crystal	system	functional	remark	result
a-HfO₂ slab with 6.7 surface OH per nm²	reaction PH3 → PH2* + H* (with the H going to the surface's O), 1.19 nm² cell	r²SCAN+rVV10	one patch of a glass that a learned potential made; other bonds change too	H–O separation at the saddle point for the bond that forms 1.21 Å; P–Hf separation at the saddle point for the bond that forms 2.81 Å; dTS(P–H) of the bond cleaved in the reaction 1.77 Å; lower bound on the saddle-point imaginary frequency 771 cm⁻¹; ZPE correction to the transition-state energy, relative to the separated reactants -0.01 eV
SiOCH, modeled as methylated amorphous SiO₂ with 2.8 Si-CH₃ and 1.4 OH per nm²	reaction OH* + PhSH → SPh* + H2O (PhSH = benzenethiol), 1.45 nm² cell	r²SCAN+rVV10	one patch of a glass that a learned potential made; the slab may have a lower form	H–O separation at the saddle point for the bond that forms 1.10 Å; Si–S separation at the saddle point for the bond that forms 2.47 Å; dTS(S–H) of the bond cleaved in the reaction 1.79 Å; dTS(Si–O) of the bond cleaved in the reaction 1.80 Å; lower bound on the saddle-point imaginary frequency 476 cm⁻¹; ZPE correction to the transition-state energy, relative to the separated reactants 0.00 eV
bare Ru(0001) surface	reaction CHO2* + H2 → HCOOH + H* at a full inhibitor layer of HCOOH (bound by HCOOH → CHO2* + ½ H2; 7.6 per nm²), 1.57 nm² cell	r²SCAN+rVV10	-	H–O separation at the saddle point for the bond that forms 1.11 Å; transition-state distance of the cleaved H-H bond 1.23 Å; shorter of the two scissile oxygen–ruthenium bond distances at the transition state 2.14 Å; longer of the two scissile O–Ru bond lengths in the TS geometry 2.47 Å; lower bound on the saddle-point imaginary frequency 204 cm⁻¹; ZPE correction to the transition-state energy, relative to the separated reactants 0.11 eV
amorphous Al2O3 with 7.2 OH per nm²	reaction C2H5O* + H2 → C2H6O + H* at a full inhibitor layer of iodoethane (bound by EtI + H* → C2H5* + HI; 4.5 per nm²), 1.11 nm² cell	r²SCAN+rVV10	one patch of a glass that a learned potential made; the slab has a lower form	H–O separation at the saddle point for the bond that forms 1.20 Å; H–Al separation at the saddle point for the bond that forms 1.69 Å; transition-state distance of the cleaved H-H bond 1.02 Å; shorter of the two scissile oxygen–aluminum bond distances at the transition state 1.88 Å; longer of the two scissile O–Al bond lengths in the TS geometry 2.56 Å; lower bound on the saddle-point imaginary frequency 560 cm⁻¹